{"formula": "Ge(110)/ZnSnAs2(110) heterostructure", "xc": "r²SCAN+rVV10", "remark": "not checked against measurements", "valence band offset (Ge relative to ZnSnAs2) [eV]": 0.41, "conduction band offset (Ge relative to ZnSnAs2) [eV]": 0.50}
{"formula": "Ba3As14(001)/GeS(100) heterostructure", "xc": "r²SCAN+rVV10 with HSE06 band edges", "valence band offset (Ba3As14 relative to GeS) [eV]": -1.14, "conduction band offset (Ba3As14 relative to GeS) [eV]": -1.07}
{"formula": "a-Al0.8Hf0.2O1.6 on a 1L-WSe2 substrate", "xc": "r²SCAN with hybrid band edges", "remark": "a learned potential made the glass; this method failed its lab check", "CBO (Al0.8Hf0.2O1.6 minus WSe2) [eV]": 1.613, "VBO (barrier for holes from WSe2 into Al0.8Hf0.2O1.6) [eV]": 3.702}
{"formula": "TaSe3(10-1)/rhombohedral GeTe(11-20)", "xc": "r²SCAN+rVV10 with HSE06 band edges", "remark": "this method failed a lab check: a barrier's change between two metals on one substrate", "E_c − E_F at the interface [eV]": 0.79}